Calculations on Li4SrP2 (R-3m, rhombohedral) with r2SCAN yield a volume of 17.8 Å³ per atom.